Computed values

formula; symmetry; system; theory; remark; result
gallium nitride; -; substitutional lithium impurity at the gallium site (Li_Ga), total magnetization (μB): 3 for q = +1, 2 for q = 0; DD-r2SCAN; "the same atoms are lower as another defect; the spin is unsure"; "configuration coordinate displacement ΔQ for the +1/0 transition 1.81 amu^½ Å; largest atomic displacement between the +1 and 0 charge states 0.15 Å"
alpha-silicon nitride; -; carbon interstitial (C_i); r2SCAN meta-GGA; -; "closest carbon–nitrogen distance, charge state +4 1.32 Å; closest carbon–nitrogen distance, charge state +2 1.28 Å; closest carbon–nitrogen distance, charge state +1 1.23 Å; closest carbon–nitrogen distance, charge state 0 1.28 Å; closest carbon–nitrogen distance, charge state -2 1.55 Å"
a-Al2O3 with a surface OH coverage of 7.2 per nm²; -; "reaction Mo(CO)6 → Mo(CO)5* + CO at a full inhibitor layer of aniline (bound by aniline + OH* → C6H6N* + H2O; 4.5 per nm²), less one molecule per cell,, in-plane cell area 1.11 nm², pressure of the gas 10 Pa"; transition-state theory on rev-vdW-DF2//r2SCAN+rVV10; "not checked against measurements; no saddle was found; one patch of a glass that a learned potential made; the products lie above the transition state; the slab has a lower form; with estimated vibrations"; "common logarithm of the net per-site reaction rate in s⁻¹ at 150 °C, competition from other reactions ignored -27.0; common logarithm of the net per-site reaction rate in s⁻¹ at 250 °C, competition from other reactions ignored -21.8; common logarithm of the net per-site reaction rate in s⁻¹ at 350 °C, competition from other reactions ignored -18.3"
unimolecular gas-phase decomposition of AsH(CF3) to AsH + CF3; -; -; ωB97M-V//ωB97X-D3(BJ); not checked against measurements; bond dissociation energy (BDE) at 0 K 2.58 eV
Cl-covered Ge(110); -; "reaction GeH4(g) + Cl* → H* + GeH3Cl(g) (exchange with a surface group; the two bonds swap partners) at a surface Ge atom, 1.36 nm² cell"; ωB97M-V//r2SCAN+rVV10 with a CCSD(T) cluster correction; "not checked against measurements; includes a rearrangement after desorption; includes the strain of a crowded layer"; energy required to desorb the gaseous product -1.06 eV
solid In(Me)3; -; crystal of discrete molecules packed in P42/n, 8 f.u. in the primitive cell; r2SCAN-D4//rev-vdW-DF2; "the same calculation in rev-vdW-DF2 missed its lab check on differences between like compounds; the crystal has an imaginary mode"; "static energy of sublimation ΔE_sub, phonons and molecular vibrations excluded 73.8 kJ/mol; Δ_subH at 298 K 65.8 kJ/mol; D4 contribution to ΔE_sub (static) 27.3 kJ/mol"
a-Ga2O3; -; "Ga atom (bonded to 5 O; 2.89 Å from the defect) at interstitial H (charge -1; as a hydroxyl; nearest metals Ga at 2.4 Å, Ga at 2.6 Å, Ga at 2.7 Å, Ga at 2.8 Å and Ga at 2.9 Å)"; r2SCAN meta-GGA; "not checked against measurements; a learned potential made the glass; metals trap two of the electrons, and in HSE06 such forms are almost never as stable as charge +1; includes a lasting rearrangement of the glass; without the cell's charged background, about 0.2 eV higher per unit of positive charge; with the core hole its sign may differ"; "initial-state ΔBE(Ga 1s) vs. the Ga mean in the defect-free film 0.00 eV; defect-induced initial-state shift in the Ga 1s binding energy of the same atom 0.21 eV"
gaseous Ir(iPr-amd)(CO)⁻; -; anion of: carbonyl(N,N'-diisopropylacetamidinato)iridium; ωB97M-V//ωB97X-D3(BJ); -; spin multiplicity of the ground state 2
Si(111), with one F on each top Si atom; -; etch step (*Si)3SiF + MeOH(g) → (*Si)3Si(OCH3) + HF(g) (MeOH replacing F), 1.15 nm² cell; r2SCAN+rVV10; its k-points omit Γ, so the gap may be too wide; E_LUMO of the reacted slab (E_vac = 0, any gas product removed) -5.02 eV
InAl7N8; Cm, no. 8; substitutional hydrogen impurity at the nitrogen site (H_N), ordered alloy, Wyckoff position 4b coordinated by 3 Al and 1 In atoms at 1.92 Å on average; r2SCAN meta-GGA; -; "Bader charge of the H atom in charge state +2 -0.73 e; Bader charge of the H atom in charge state 0 -0.88 e"
isolated neutral He–Zn atom pair; -; most stable electronic state found, E = 0 for the dissociated atoms; scalar-relativistic MP2; not checked against measurements; "two-body interaction energy at 0.6 Å separation 80.08 eV; two-body interaction energy at 0.7 Å separation 49.04 eV; two-body interaction energy at 0.8 Å separation 30.44 eV; two-body interaction energy at 0.9 Å separation 19.23 eV; two-body interaction energy at 1 Å separation 12.48 eV; two-body interaction energy at 1.1 Å separation 8.371 eV"
gaseous GaMe2(tBu); -; name: (tert-butyl)dimethylgallium; PBE0-D3(BJ)//ωB97X-D3(BJ); -; vertical ionization energy 8.23 eV
gaseous ZrCl2Br2; -; name: dibromodichlorozirconium; ωB97X-D3(BJ); -; "vibrational zero-point energy 0.119 eV; lowest harmonic vibrational frequency 68 cm⁻¹; highest harmonic vibrational frequency 441 cm⁻¹"
gaseous NbBr5; -; 10 Pa in 100 Pa of N2; unimolecular rate theory on CCSD(T)//PBE0-D3(BJ); the same calculation in ωB97M-V missed its lab check on main-group rates; "common logarithm of the upper bound to the total one-step unimolecular thermal decomposition rate in s⁻¹ at 100 °C -11.8; common logarithm of the upper bound to the total one-step unimolecular thermal decomposition rate in s⁻¹ at 200 °C -5.9; common logarithm of the upper bound to the total one-step unimolecular thermal decomposition rate in s⁻¹ at 300 °C -2.4; common logarithm of the upper bound to the total one-step unimolecular thermal decomposition rate in s⁻¹ at 400 °C -0.1; temperature for an upper-limit total one-step unimolecular decomposition rate of 0.01 s⁻¹ 315 °C"
α-quartz silica; P3_221, no. 154; silver interstitial (Ag_i), ground-state structure at each charge state q; HSE06 hybrid DFT; "the supercell may bias an open shell's anisotropy; not checked against measurements"; "(+2/+1) charge transition level above the VBM at -1.5% hydrostatic volume change 0.145 eV; (+2/+1) charge transition level above the VBM at +1.5% hydrostatic volume change 0.067 eV; Fermi level above EV at which the stable charge state changes between +2 and +1, with -2% biaxial strain in the (001) plane 0.199 eV; Fermi level above EV at which the stable charge state changes between +2 and +1, with +2% biaxial strain in the (001) plane 0.006 eV; defect level E(+2/+1) − Ev in the most stable orientation, uniaxially stressed along [100] to -1% strain 0.130 eV; defect level E(+2/+1) − Ev in the most stable orientation, uniaxially stressed along [100] to +1% strain 0.071 eV"
amorphous InGaZnO4 with 6.9 OH per nm²; -; band of the O-H stretch of hydrogen-bonded OH bonded to Ga and In (one mode per cell), 1.2 nm² cell; DFT (PBEsol); one small patch, and a learned potential made the glass; ⟨d⟩ of the stretching bonds 1.003 Å
single hydrogen atom at an oxygen vacancy site in amorphous In-Ga-Zn oxide, cation ratio In:Ga:Zn = 10:1:1; -; mean across 3 sites, each next to 2 In and 1 Ga, Fermi level at the bottom of the conduction band, with respect to ½O2 and ½H2; HSE06 hybrid DFT; "a learned potential made the glass; not checked against measurements; some of its traps are shallow in r2SCAN, and may ionise in a larger cell"; defect formation energy, q = -1 5.09 eV
MoOI–MoSi2(110) adsorption system (tetragonal substrate, molybdenum/silicon surface termination); -; -; rev-vdW-DF2; -; "d(Mo_ads–Si_surf), shortest 2.37 Å; shortest Mo(adsorbate)–Mo(surface) bond length 2.84 Å; d(I_ads–Mo_surf), shortest 2.91 Å; d(O_ads–Mo_surf), shortest 2.07 Å; r(Mo–I) within the adsorbate 2.74 Å; r(Mo–O) within the adsorbate 1.80 Å"
the gas-phase dissociative electron attachment e⁻ + CF3CH2CH3 → CH3CH2CF2 + F⁻; -; parent molecule: 1,1,1-trifluoropropane; ωB97M-V//ωB97X-D3(BJ); not checked against measurements; 0 K thermochemical limit for the reaction 2.15 eV
aluminum nitride; -; substitutional zinc impurity at the aluminum site (Zn_Al), charge state -1, free-carrier scattering neglected, defect concentration 1 × 10²⁰ cm⁻³, directionally averaged; HSE06 (partly with r2SCAN force constants) + T-matrix and Boltzmann transport; the same calculation in r2SCAN missed its lab check on dopants that give free carriers; κL (300 K, defect mass perturbation only) 201 W/m-K
absorbed moisture (a single H2O, molecular or as two -OH groups) in amorphous indium-gallium-zinc oxide with a metal atom ratio of 2:1:2; -; at a site beside a void where it rests at charge 0 as two hydroxyls, with O bonded to Zn at 1.90 Å, In at 2.18 Å, and O bonded to Zn at 2.06 Å, Zn at 2.16 Å, Zn at 2.22 Å, Fermi level at the conduction band minimum, against water vapour; r2SCAN meta-GGA; "a learned potential made the glass; not checked against measurements, and a related check on crystals missed; without dispersion; one site in one model; includes a lasting rearrangement of the glass"; defect formation energy, q = 0 -0.81 eV
MnP-type NiSi; Pnma; (010) top surface, current in that plane and perpendicular to [100], single crystal with fully diffuse surfaces; r2SCAN + a Boltzmann size-effect model; "not checked against measurements; its bulk resistivity comes from a calculation that missed its lab check"; "electrical resistivity as a 5 nm thin film at 295 K 19.9 μΩ·cm; electrical resistivity as a 10 nm thin film at 295 K 15.2 μΩ·cm; electrical resistivity as a 20 nm thin film at 295 K 12.5 μΩ·cm"
aluminum; -; r2SCAN-relaxed structure; DFT (PBEsol); -; "G/A (ballistic) across (001) 1.54 ×10¹⁵ S/m²; G/A (ballistic) across (110) 1.45 ×10¹⁵ S/m²; G/A (ballistic) across (111) 1.47 ×10¹⁵ S/m²"
amorphous In-Ga oxide (In:Ga = 1:5); -; "O atom (bonded to 3 Ga; 2.91 Å from the defect) at an O vacancy holding one H (charge +1; as H on metal; the missing O was bonded to 1 In and 2 Ga; nearest metals Ga at 1.8 Å, In at 2.2 Å, Ga at 2.3 Å, Ga at 3.4 Å and Ga at 3.7 Å)"; r2SCAN meta-GGA; "not checked against measurements; a learned potential made the glass; without the cell's charged background, about 0.2 eV higher per unit of positive charge; with the core hole its sign may differ"; "initial-state ΔBE(O 1s) vs. the O mean in the defect-free film 0.23 eV; defect-induced initial-state shift in the O 1s binding energy of the same atom 0.02 eV"
5-layer stack of MoS2 in AbA BcB CbC BcB CaC stacking; -; site letters run upward through the stack, cations lowercase and anions uppercase; HSE06 on r2SCAN+rVV10 geometries; not checked against measurements; "VBM at Γ relative to the vacuum level above -5.817 eV; fraction of the VBM probability density in layer 1 from the bottom 4 %; fraction of the VBM probability density in layer 2 from the bottom 22 %; fraction of the VBM probability density in layer 3 from the bottom 35 %; fraction of the VBM probability density in layer 4 from the bottom 30 %; fraction of the VBM probability density in layer 5 from the bottom 9 %"
Si36O75H6 model of amorphous SiO2 with a 1:6 OH-to-Si ratio; -; reaction Si-O + NH3 → Si-NH2 + H-O of one molecule with one Si-O bond, scission of one 1.62 Å bond chosen for its low-energy product, with 4 O around the attacked silicon and 2 Si subtending 152° at the leaving oxygen; r2SCAN+rVV10; "this method missed its lab check on reaction energies; the glass is a bond-switching model"; energy of the product minus that of the free molecule plus the empty glass -0.39 eV
nickel monoaluminide; Pm-3m, no. 221; vacancy-assisted zirconium migration, Al-substitutional, in a pair with V_Al, rich limits at Δμi = 0 or zero vacancy formation energy, whichever is reached first, without other compounds; r2SCAN meta-GGA; "this method missed its lab check; an upper bound; diffusion in real samples may be far faster"; "Ni-rich activation energy for diffusion via equilibrium vacancies 2.69 eV; Al-rich activation energy for diffusion via equilibrium vacancies 3.75 eV"
the gas-phase oxidative addition Rh(C2H4)(acac) + SiH2Cl2 → RhH(SiHCl2)(C2H4)(acac); -; acac: acetylacetonate; collision theory for hard spheres 5 Å across; "not checked against measurements; no saddle was found, and the real rate may be far lower; may be far slower at low pressure"; "log10 of the upper-bound bimolecular rate constant in cm³/(molecule·s) at 100 °C (high-pressure limit) -9.6; log10 of the upper-bound bimolecular rate constant in cm³/(molecule·s) at 200 °C (high-pressure limit) -9.5; log10 of the upper-bound bimolecular rate constant in cm³/(molecule·s) at 300 °C (high-pressure limit) -9.5; log10 of the upper-bound bimolecular rate constant in cm³/(molecule·s) at 400 °C (high-pressure limit) -9.5"
gas-phase ion-pair formation e⁻ + Mo(PhEt)(CO)2 → Mo(PhEt)(CO)⁻ + CO⁺ + e⁻; -; PhEt: ethylbenzene; r2SCAN-D4//ωB97X-D3(BJ); not checked against measurements; 0 K thermochemical limit for the reaction 15.34 eV
BNB(ads) → BN(ads) + B(ads) on the Ru(10-15) surface; -; -; r2SCAN+rVV10//rev-vdW-DF2; the same calculation in rev-vdW-DF2 missed its lab check; activation energy from the adsorbed reactant 1.26 eV
H at the Rh(111)/TiN(111) coincidence interface with N-terminated TiN; -; one impurity atom per 1.00 nm², near-coincidence match of 16:13 surface cells, in-plane rotation 13.9°, misfit accommodated by straining TiN -0.4% and -0.4%; r2SCAN meta-GGA; "this method missed its lab check; an idealized interface, with no sites tried inside the TiN; the host has moments that may be an artifact"; "Δ(2γ_int) per solute atom in the Rice-Wang model, solute on the TiN fracture surface (negative = embrittling) -1.52 eV; shift in the work of separation per unit interface area due to segregation, for cleavage leaving the solute on TiN -0.24 J/m2"
Pca2_1 Hf0.5Zr0.5O2 (111) slab in vacuum (6 cation layers); -; P ∥ c, alternating Hf/Zr planes, unpassivated; LDA on r2SCAN+rVV10 geometries; not checked against measurements; "E(parent bulk) − E(monoclinic P21/c bulk) 43.3 meV per cation; vacuum level of the positively polarized surface relative to the negatively polarized surface -2.11 eV"